Calculations on Cr on Si's site in Si2N2O (Cmc21) (charge -2, spin 2, about C1 symmetry, nucleus: Si with 1 O at 1.63 Å and 3 N at 1.64 to 1.74 Å, 3.04 Å from the atom with the most spin) with r2SCAN on HSE06 geometries yield a net spin on the atom (in its Voronoi cell) of 0.015 electrons.
Calculations on a surface C atom (bonded to H and 3 Si; level with the adsorbate-free surface's top heavy atom) beside reacted acetylacetone (enol) (split into C5H7O2 (on C and Si) and H (on C)) on bare 4H-SiC(11-20) (coverage 0.93 per nm²) with HSE06 ΔSCF on r2SCAN+rVV10 geometries (remark: other products may be lower) yield a core-level C 1s binding energy (from the vacuum level of the adsorbate-free surface, calibrated to one measured line) of 288.63 eV and a core-level C 1s binding-energy shift (relative to the substrate's own line) of 0.74 eV.
Calculations on a single Ni adatom at a close-packed step of Ag(100) with transition-state theory on PBEsol with r2SCAN+rVV10's prefactor (remark: the same calculation in r2SCAN+rVV10 missed its lab check on barriers; the adatom is metastable, as it's lower once it enters or rearranges the surface; functionals disagree on its spin) yield a rate per path of descending the step by a hop (25 °C) of 1.5e-08 s⁻¹, a rate per path of descending the step by a hop (100 °C) of 0.00019 s⁻¹, a rate per path of descending the step by a hop (250 °C) of 9.4 s⁻¹ and a rate per path of descending the step by a hop (400 °C) of 3700 s⁻¹.
Calculations on a Ga atom (bonded to 4 O at 1.81 to 1.87 Å) (the lower in coupling of 2 such) in non-crystalline In–Ga–Zn oxide with [In]:[Ga]:[Zn] = 2:3:1 (defect-free, quenched sample 4) with r2SCAN with semicore states (remark: such values missed their lab check; a learned potential made the glass) yield a quadrupole coupling C_Q of ⁷¹Ga of -17.7 MHz.
Calculations on Fe at the La position (Fe(La)) in A-type La2O3 (charge +2, spin 7/2, about Cs symmetry, nucleus: O with 1 Fe at 1.91 Å and 3 La at 2.48 to 2.62 Å, 1.91 Å from the atom with the most spin, mean of 2 alike) with HSE yield an isotropic ¹⁷O hyperfine coupling a of -7.10 MHz, an axial ¹⁷O hyperfine coupling b (A∥ = a + 2b) of -0.95 MHz, a quadrupole coupling eQVzz/h of ¹⁷O of -1.76 MHz, a field-gradient asymmetry η of 0.46, a net spin on the atom (in its Voronoi cell) of 0.190 electrons and a net s spin on the atom (in its PAW sphere) of 0.007 electrons.
With r2SCAN molecular dynamics, we obtain for one impact of a neutral 5 eV H atom on adsorbate-free amorphous Al2O3 (incident along the normal, on a line that passes 0.79 Å from O 0.6 Å below the top and 0.88 Å from Al 1.2 Å below the top, slab at 0 K, depths below the host's highest atom, negative above it) (remark: one trajectory, not a mean; a learned potential made the glass) a gain in potential energy (at 0.3 fs) of -0.03 eV, a gain in potential energy (at 2.3 fs) of -0.04 eV, a gain in potential energy (at 4.3 fs) of 0.11 eV, a gain in potential energy (at 6.4 fs) of 0.90 eV, a gain in potential energy (at 9.1 fs) of 4.17 eV and a gain in potential energy (at 10.1 fs) of 3.27 eV.
With r²SCAN, we obtain for an H atom (of a hydroxyl; nearest O at 0.961 and 2.33 Å; its O has Ga at 1.87 Å (which has 4 O), Zn at 2.10 Å (4 O)) at interstitial H (charge -1; as a hydroxyl; nearest metals Ga at 2.4 Å, Ga at 2.6 Å, Zn at 2.7 Å, Ga at 2.8 Å and Ga at 2.8 Å) in amorphous oxide of Ga and Zn in the atomic ratio 1:1 (remark: such values missed their lab check, which had only other elements; a learned potential made the glass; metals trap two of the electrons) a quadrupole coupling C_Q of ²H of 0.313 MHz and a field-gradient asymmetry η of 0.03.
Calculations on gaseous GaH(OH) (name: hydrido(hydroxo)gallium) with binary-encounter-Bethe (BEB) theory on G0W0 levels//ωB97X-D3(BJ) (remark: not checked against measurements) yield a total electron-impact ionization cross section at 70 eV of 5.79 Å², a total electron-impact ionization cross section at 100 eV of 5.77 Å², a total electron-impact ionization cross section at 200 eV of 4.89 Å², a total electron-impact ionization cross section at 500 eV of 3.16 Å² and a total electron-impact ionization cross section at 1000 eV of 2.04 Å².
Calculations on a Ga atom (bonded to 4 O at 1.80 to 1.90 Å) (the lower in coupling of 2 such) in non-crystalline In–Ga–Zn oxide with [In]:[Ga]:[Zn] = 1:4:1 (defect-free, quenched sample 8) with LAK on r2SCAN geometries (remark: such values missed their lab check; a learned potential made the glass) yield a quadrupole coupling C_Q of ⁷¹Ga of -18.9 MHz.
Calculations on the Na–Ag complex (Na(Cd)–Ag(Cd)) in zinc-blende CdTe (charge 0, Cs symmetry, atom: the defect's Na, with 6 Te, 1 Ag and 2 Cd as neighbours) with r²SCAN yield an on-site force constant (stiffest axis, with all other atoms held) of 1.81 eV/Å², an on-site force constant (middle axis, with all other atoms held) of 1.66 eV/Å² and an on-site force constant (softest axis, with all other atoms held) of 1.53 eV/Å².
With r2SCAN+rVV10, we obtain for layered hexagonal phase of AlN containing zinc at 16.7% and zirconium at 16.7% of the cation sites, constrained to stay flat (clamped to the wurtzite phase's (0001) plane at 0% biaxial strain, one quasi-random Al32Zn8Zr8N48 cell) an effective coordination number of Al of 3.4, a mean bond length of Al of 1.840 Å, an effective coordination number of Zn of 3.3, a mean bond length of Zn of 1.940 Å, an effective coordination number of Zr of 4.1 and a mean bond length of Zr of 2.042 Å.
With r2SCAN+rVV10 on rev-vdW-DF2 geometries, we obtain for an ordered monolayer of the sulfonic acid C18H38O3S (R-SO3H → RSO3* + ½ H2, R = octadecyl) on pristine Au(111) (3.43 molecules per nm², 1 per cell) (remark: this kind of calculation missed its lab check; such changes were mostly too negative; without the herringbone reconstruction) a change in work function on coating of 0.87 eV.
Calculations on the vapor-phase oxidative addition (OA) step PtCl2(CO) + PH3 → PtH(PH2)Cl2(CO) with r2SCAN-D4//ωB97X-D3(BJ) (remark: the same calculation in ωB97M-V missed its lab check on activation energies) yield an activation enthalpy at 298 K (from separated reactants, singlet path) of -82.0 kJ/mol.
Calculations on Ti in an interstitial position (Ti(i)) in AlInP2 (P-4m2) (in the growth that favours it most, with chemical potentials relative to the elements of -1.89 eV for Ti) with r2SCAN with HSE06 band edges (remark: a lower state may be missing; not checked against measurements) yield a formation energy with Fermi level at valence band top (charge +2) of 1.38 eV, a formation energy with Fermi level at valence band top (charge +1) of 2.24 eV, a formation energy with Fermi level at valence band top (charge 0) of 4.40 eV, a formation energy with Fermi level at valence band top (charge -1) of 6.58 eV and a formation energy with Fermi level in mid gap of 3.38 eV.
Calculations on CH3CHCHC(CH3)O* on Al-terminated NiAl(100) with RPBE//rev-vdW-DF2 (remark: the same calculation in rev-vdW-DF2 missed its lab check on binding energies) yield a harmonic free energy of adsorption at 10 Pa (200 °C) of -0.63 eV, a harmonic free energy of adsorption at 10 Pa (300 °C) of -0.33 eV and a harmonic free energy of adsorption at 10 Pa (400 °C) of -0.03 eV.
Calculations on a single interstitial Tl atom in a-Al2O3 (charge +2, mean over cells' lowest sites) with r²SCAN (remark: a learned potential made the glass; charge or spin leaves the guest in some cells) yield a Bader charge of Tl of 0.94 e and a net spin moment of 1 μB.
With PBEsol on rescaled r2SCAN geometries, we obtain for interstitial O paired with Mn substituting for Cu in Al2Cu (I4/mcm) (θ phase structure, 96-site supercell, 3.84 Å apart, sharing 1 host neighbour, O beside 4 Al) (remark: not checked against measurements; the functionals find different magnetic states) a binding energy (positive if they attract) of 0.105 eV.
With PBEsol on rescaled r2SCAN geometries, we obtain for S hopping between interstitial positions in Ti2N (P4_2/mnm) (at rest S takes a site of N and pushes that atom out) (remark: not checked against measurements; the lowest interstitial has a host atom off its site, which may take a high barrier to reach; in the undisturbed crystal it would dissolve less, bind to vacancies more strongly and perhaps move faster; reaching this path from the most stable site may cost more) a migration barrier for diffusion in three dimensions (without zero-point energy) of 2.86 eV and a migration barrier for diffusion in three dimensions (with zero-point energy from r2SCAN) of 2.85 eV.
With DD-PBE0 on HSE06 geometries, we obtain for Te on O's site in monoclinic HfO2 (P21/c) (charge +1, spin 1/2, on the O site with 3 Hf at a mean 2.08 Å, about C1 symmetry, nucleus: Te with 2 O at 2.43 to 2.63 Å and 4 Hf at 2.58 to 2.93 Å, part of the defect and with the most spin) (remark: this charge is never the stable one; the isotropic part lacks core polarization) an isotropic ¹²⁵Te hyperfine coupling a of -62.4 MHz and an axial ¹²⁵Te hyperfine coupling b (A∥ = a + 2b) of -736 MHz.
Calculations on the third intermediate in the aqueous cleavage of the Si-Si bond of SiF2-Si on an edge of a ten-atom cage cut from silicon and capped with H, as on a (100) face (a cluster model of silicon) by water (helped by NH3) (3 further explicit waters, etchant at 1 mol/L, associative path; at this point: with the bond broken and a new group on the center) with B3LYP-D4/C-PCM yield a Si-Si distance (bond to the leaving group) of 4.152 Å, a Si-O distance (new bond) of 1.627 Å and an angle between the new bond and the bond to the leaving group of 43 degrees.
With HSE06 on r2SCAN geometries, we obtain for BAs (F-43m) (in shear on (110) along [001], other stresses relaxed) (remark: on a coarse k-mesh that may miss the band edges) a band gap (at r2SCAN's highest stress) of 0.31 eV.
With r²SCAN, we obtain for the O–Mg complex (O(P)–Mg(In)) in zinc-blende InP (F-43m) (charge 0, C3v symmetry, local vibrational mode: the 3rd highest of 4, shared by the defect's Mg and O, in a phonon gap) a share of the mode's kinetic energy (on an In 2.37 Å from the defect's O, the 2nd highest in share of 3 such) of 0.03, a share of the mode's kinetic energy (on an In 2.37 Å from the defect's O, the 3rd highest in share of 3 such) of 0.03 and an angle of the motion from a ⟨111⟩ direction (for the defect's Mg) of 2 degrees.
With r2SCAN+rVV10, we obtain for single N atom on free-standing graphene, divacancy with 4 rim C → O substitutions (remark: bonds of the sheet break open) a zero-point correction to the barrier to pass through the sheet from where it lands of -0.03 eV.
Calculations on Hg at the Ga position (Hg(Ga)) in beta-Ga2O3 (C2/m) (charge 0, spin 1/2, on the Ga site with 6 O at a mean 2.00 Å, about C1 symmetry, nucleus: O with 2 Ga at 1.82 Å and 1 Hg at 2.10 Å, 2.1 Å from the atom with the most spin) with HSE yield an isotropic ¹⁷O hyperfine coupling a of -64.4 MHz, an axial ¹⁷O hyperfine coupling b (A∥ = a + 2b) of -22.4 MHz, a quadrupole coupling eQVzz/h of ¹⁷O of 8.15 MHz, a field-gradient asymmetry η of 0.38, a net spin on the atom (in its Voronoi cell) of 0.132 electrons and a net s spin on the atom (in its PAW sphere) of 0.008 electrons.
Calculations on an ordered monolayer of the alcohol C12H26O (R-OH → RO* + ½ H2, R = dodecyl) on pristine Co(0001) (4.76 molecules per nm², 1 per cell) with rev-vdW-DF2 (remark: not checked against measurements; uncertain by about 0.2 μB) yield a change in the ferromagnetic slab's spin moment on coating of 0.1 μB per molecule.
With r2SCAN+rVV10, we obtain for a Ru atom (in a molecule with no bond to the surface; bonded to 10 C) of intact adsorbed Ru(EtCp)2 on a-Si3N4 with 4.3 NH2/nm² and 4.3 NH/nm² (coverage 0.86 per nm²) (remark: one small patch, and a learned potential made the glass; the surface is metastable, as it has a lower form) a shortest bond length Ru-C of 2.17 Å, a longest bond length Ru-C of 2.21 Å and a height above the adsorbate-free surface's top heavy atom of 2.6 Å.
With rev-vdW-DF2, we obtain for the splitting of surface-bound CH2CO into surface-bound CH2C and one oxygen adatom on the nickel/silicon-terminated (010) face of NiSi (b the shortest axis, c the longest) (remark: this method missed its lab check) an activation barrier from the adsorbed reactant of 1.48 eV and an energy of the transition state relative to the gas-phase reactant of -1.06 eV.
Calculations on CH2CC on η2-CuAl(001) with mixed Al/Cu termination (cell axes ordered b < c < a) with RPBE//rev-vdW-DF2 (remark: the same calculation in rev-vdW-DF2 missed its lab check) yield a formation energy (against CH4(g) and H2(g)) of 5.06 eV.
With collision-limit rate theory on CCSD(T)//ωB97X-D3(BJ), we obtain for the metathesis reaction Sc(CH3)Br2 + Al(CH3)3 → Sc(CH3)2Br + Al(CH3)2Br in the gas phase (remark: not checked against measurements; no saddle was found, and the real rate may be far lower; the pair may be trapped as a complex) a log10 of an upper bound on the rate constant in cm³ molecule⁻¹ s⁻¹ (100 °C, high-pressure limit) of -16.8, a log10 of an upper bound on the rate constant in cm³ molecule⁻¹ s⁻¹ (200 °C, high-pressure limit) of -15.0, a log10 of an upper bound on the rate constant in cm³ molecule⁻¹ s⁻¹ (300 °C, high-pressure limit) of -13.8 and a log10 of an upper bound on the rate constant in cm³ molecule⁻¹ s⁻¹ (400 °C, high-pressure limit) of -13.0.
With RPBE ΔSCF on r2SCAN+rVV10 geometries, we obtain for a Cl atom (bonded to 3 W of the surface; one of 3 alike) of reacted NbCl5 (split into Cl2Nb (on W) and 3 × Cl (on W)) on pristine W(110) (coverage 0.88 per nm²) (remark: its lab check passed, but had no case like this; other products may be lower) a core-level Cl 2p3/2 binding energy (from the Fermi level, calibrated to one measured line) of 199.50 eV.
Calculations on a cubic MgO (100) slab model (rock salt, Fm-3m, 7 cation layers, no substrate) (3×3 cell, bare, doped with 1 Zn for Mg per 79 Å² cell, dopants in the outermost cation layer) with r2SCAN on r2SCAN+rVV10 geometries (remark: not checked against measurements) yield a solution energy (taking up wurtzite ZnO and giving off rock-salt MgO) of -0.002 eV per Zn and a change on doping in the vacuum-level step (face near the dopants minus far face) of 0.07 eV.
Calculations on nitrogen trapped by the platinum vacancy in Al2Pt (Fm-3m) with r2SCAN+rVV10 on rescaled r2SCAN geometries (remark: not checked against measurements; the lowest interstitial has a host atom off its site, which may take a high barrier to reach; in the undisturbed crystal it would dissolve less, bind to vacancies much more strongly and perhaps move faster) yield a log10 of the vacancies per host atom needed to trap half of the N (100 °C) of -24.7, a log10 of the vacancies per host atom needed to trap half of the N (400 °C) of -13.8 and a log10 of the vacancies per host atom needed to trap half of the N (800 °C) of -8.7.